First-principles data

[HSE] B2 YbIr, (1 1 0) surface plane, 9.3 Å thin film (remark: doubtful): N(E) within ~0.2 eV of EF = 1.123 states/eV per atom
[r²SCAN] Li₇NbO₆ (R3), neutral Li vacancy (VLi) (site 3 of 3), 28-atom supercell: total spin magnetic moment of the cell = 1 Bohr magnetons, highest spin moment of any atom = 0.257 Bohr magnetons
[HSE] Li₃YAs₂ (P3̄m1): calculated minimum direct band gap = 1.779 eV, orientationally averaged effective hole mass (harmonic average) = 0.271 m_0
[r²SCAN] SrPtZn (P4/nmm), neutral Pt vacancy (VPt), supercell size: 24 atoms, reference: pure elements: E_f = 2.46 eV
[GGA-PBEsol] Zr₂IrPt₃Si₄ (P4̄m2), neutral Ir antisite on the Zr site (IrZr), supercell size: 40 atoms, reference: pure elements: E_f = 4.20 eV
[r²SCAN] LaPdNiGe₂ (P4/nmm), (1 0 0) surface plane, 8.4 Å thin film: mean nearest-neighbour (NN) spacing = 2.548 Å, distance between the top and bottom atomic planes of the slab = 6.600 Å, shortest interatomic distance = 2.342 Å
[r²SCAN] CaCoGa₄ (P2₁/m), neutral Ca interstitial (Caᵢ), 24-atom supercell: maximum displacement of a host atom from its unrelaxed position = 2.212 Å
[HSE] HfNb₁₁ (Cmmm), (0 1 0) surface plane, 13.9 Å thin film: calculated band gap = 0.00 eV